DFT results

The (100) surface of alpha-KHF2 (space group I4/mcm) (10.9 Å film) was studied in DFT-LDA, where its ionization potential equals 8.69 eV.